Calculated properties

Q: What does r2SCAN with HSE06 band edges give for a Ga-on-Ag antisite defect (GaAg) in tetragonal Ag2GaBSe4 (space group #82) (Wyckoff position 2a (0, 0, 0)) (remark: further charges may be stable)?
A: The (2+/1+) thermodynamic transition level above the valence band edge is 1.04 eV, the (2+/1+) thermodynamic transition level below the conduction band edge is 0.89 eV, the (1+/0) thermodynamic transition level above the valence band edge is 1.14 eV and the (1+/0) thermodynamic transition level below the conduction band edge is 0.80 eV.

Task: estimate the r2SCAN+U result for a random alloy of YTixV1−xO3 (x = 0.125) (space group #62).
Answer: average nearest-neighbor distance d(Ti–O) 1.97 Å and average nearest-neighbor distance d(V–O) 2.03 Å

Q: What does r2SCAN with HSE06 band edges give for a Li dopant on a Cd site (LiCd) in B1 CdS (in the growth limit that most favours this defect)?
A: The E_form at the VBM (q = +1) is 0.53 eV and the E_form at the VBM (q = -1) is 1.03 eV.

Q: What does DFT-r2SCAN give for a self-trapped hole in trigonal Li2Pt(IO3)6 (space group #143)?
A: The self-trapping energy EST is 0.27 eV, the Et − Ev is 0.84 eV, the distortion energy E_dist is 0.57 eV and the hopping barrier is 0.11 eV.

Task: estimate the DFT-r2SCAN result for the (100) surface of CoNi5 (space group P4/mmm) (ending in half a plane of CoNi2 over 3 Ni).
Answer: site-projected magnetic moment of the outermost Ni atoms 0.83 Bohr magnetons and site-projected magnetic moment of the outermost Co atoms 2.06 Bohr magnetons

Task: estimate the r2SCAN with HSE06 band edges result for a Sn-site vacancy (VSn) in trigonal La3Ga5SnO14 (space group #150) (remark: By its imaginary polar vibration the perfect crystal would distort at 0 K, and these numbers are for the undistorted form).
Answer: (1+/0) thermodynamic transition level above the valence band edge 1.32 eV, (1+/0) thermodynamic transition level below the conduction band edge 3.86 eV, (0/1−) thermodynamic transition level above the valence band edge 1.67 eV and (0/1−) thermodynamic transition level below the conduction band edge 3.50 eV

Task: estimate the DFT-r2SCAN result for a neutral In-site vacancy (VIn) in epsilon-In2S3 (under indium-rich conditions).
Answer: formation energy 4.51 eV

Task: estimate the DFT-r2SCAN result for the (100) face of orthorhombic Sr2YInS5 (space group #36) (terminated by Sr2YInS5 over Sr2YInS5).
Answer: outward displacement of the outermost Sr atoms relative to the slab centre -0.26 Å, outward displacement of the outermost Y atoms relative to the slab centre -0.34 Å and outward displacement of the outermost In atoms relative to the slab centre -0.16 Å

Q: What does r2SCAN+U give for the (110) face of monoclinic Ti2Si2O7 (space group #12) (terminated by 2 O over Ti)?
A: The site-projected magnetic moment of the outermost Ti atoms is 0.69 Bohr magnetons.

Task: estimate the r2SCAN+U result for the (110) face of orthorhombic AgCoPtO4 (space group #74) (terminated by a half-occupied layer of Ag over O, from the bulk band edges).
Answer: ionization potential (IP) 5.46 eV

Q: What does DFT-HSE06 give for a F dopant on an O site neighboring a Hf-site vacancy (FO–VHf) in monoclinic HfO2 (remark: the host may rearrange around F_O–v_Hf(+1); the host may rearrange around F_O–v_Hf(0))?
A: The (1+/0) thermodynamic transition level above the valence band edge is 1.13 eV and the (1+/0) thermodynamic transition level below the conduction band edge is 4.56 eV.

Task: estimate the DFT-r2SCAN result for a random alloy of (GaxAl1−x)2O3 (x = 0.104) (space group #167).
Answer: average nearest-neighbor distance d(Ga–O) 1.97 Å and average nearest-neighbor distance d(Al–O) 1.92 Å

Task: estimate the DFT-r2SCAN result for the (0001) surface of alpha-MoB2 (space group P6/mmm) (ending in half a plane of Mo over 2 B).
Answer: outward displacement of the outermost Mo atoms relative to the slab centre -0.48 Å

Task: estimate the r2SCAN+rVV10 result for the (001) surface of LiBa2GaS4 (space group P21/m) (ending in Ba over S, from the bulk band edges).
Answer: electron affinity χ 1.78 eV

Task: estimate the DFT-HSE06 result for a Ga dopant on an In site neighboring a N dopant on an O site (GaIn–NO) in bixbyite In2O3 (space group #206) (remark: the host may rearrange around Ga_In–N_O(+4)).
Answer: total magnetisation (charge state +4) 1 Bohr magnetons

Q: What does r2SCAN+rVV10 give for a neutral Si-site vacancy (VSi) in trigonal GeSiTe3 (space group #162) (under silicon-rich conditions)?
A: The formation energy is 1.44 eV.

Task: estimate the r2SCAN+rVV10 with HSE06 band edges result for Mg on Al's site in CuCdAlTe3 (space group Cm) (in the growth that favours it most) (remark: further charges may be stable).
Answer: E_form at the VBM (q = -1) 0.64 eV

Q: What does r2SCAN with HSE06 band edges give for a F dopant on an O site (FO) in triclinic Bi7Ta3O18 (space group #1) (Wyckoff position 1a (0.32, 0.47, 0.93))?
A: The emission linewidth at 300 K for hole capture by the 0 charge state is 0.65 eV.

Task: estimate the r2SCAN with HSE06 band edges result for a Cl dopant on an O site (Cl_O) in rhombohedral Ba3V2O8 (space group #166) (6c site (0, 0, 0.33)) (remark: further charges may be stable).
Answer: no-phonon line energy for hole trapping by the defect in charge state 0 3.58 eV, E_rel (h⁺ capture at q = 0) 1.05 eV, average phonon energy for hole capture in charge state 0 75 meV, lower limit on the Huang–Rhys factor for hole capture by a center of charge 0 14.0, classical activation barrier to radiationless hole capture at a centre of charge 0 1.52 eV and PL peak position for radiative hole capture by the 0 charge state 2.53 eV

Q: What does DFT-r2SCAN give for the (001) face of monoclinic Ca2FeN2 (space group #12) (terminated by Ca over N, from the bulk band edges)?
A: The ionization potential (IP) is 2.34 eV.

Q: What does DFT-r2SCAN give for a neutral La vacancy in La4Si2O7S3 (space group I41/amd) (site 16h at 0 0.01 0.34, La-rich)?
A: The formation energy before relaxation is 12.03 eV and the total magnetic moment change ΔM is 1 Bohr magnetons.

Task: estimate the DFT-HSE06 result for a B dopant on a Si site neighboring a F dopant on an O site (BSi–FO) in sinoite (Si2N2O).
Answer: total magnetisation (charge state 0) 0 Bohr magnetons

Q: What does DFT-r2SCAN give for the (101) face of tetragonal SrAgGa6 (space group #123) (terminated by a half-occupied layer of Sr over Ga)?
A: The tensile surface stress τ averaged over in-plane directions is 0.6 N/m.

Q: What does DFT-r2SCAN give for the (111) face of cubic Laves phase HoPt2 (terminated by 3 Pt over Ho and, on the other side, terminated by Ho over Pt)?
A: The surface energy γ̄ (mean of top and bottom surfaces) is 1.76 J/m2 and the tensile surface stress averaged over both faces and all in-plane directions is 1.3 N/m.